DFT results

compound & symmetry & system & functional & E$_{vac}$ − E$_{CBM}$ [eV] & experiment \\
\hline
zinc telluride(110) slab & - & 13.0 Å slab & PBE0@PBE & 2.74 & ZnTe (cubic, F-43m): electron affinity = 3.53 eV (298 K) \\
BaMoS$_4$(001) slab & I4$_1$/a & 16.2 Å slab & HSE06@PBE & 4.18 & - \\